Calculated properties

At the r2SCAN level, As substituting for Cu in NiAs-type SnCu in P63/mmc (1 in 16) shows an a-axis lattice constant of 4.193 angstrom, a cell parameter along the c axis of 5.010 angstrom, an average distance from the impurity site to the 8 nearest atoms of 2.792 angstrom and a volume change per atom of 2.587 %. As measured, GeTe (R3m) has an optical gap of 0.8 eV (crystalline, approximate absorption edge, probably Burstein-shifted above the true gap). At the PBEsol level, rhombohedral GeTe shows a calculated max. energy gap near E$_{F}$ of 0.386 eV and a calculated highest occupied to lowest unoccupied eigenvalue gap of 0.386 eV. According to r2SCAN, the (11$\bar{2}$0) surface of CoCu$_{6}$Ni in P3m1, #156 (t$_{film}$ = 3.7 Å) has an E$_{surf}$ of 1.97 J/m^2. According to SevenNet-0 (machine-learned potential), a neutral Ga monovacancy ($\mathrm{V_{Ga}}$) (7-fold site) in BaCoGa$_{4}$ in Pmma, #51 (relative to the pure elements, supercell of 24 atoms) has a formation energy E$_{f}$ of 0.98 eV.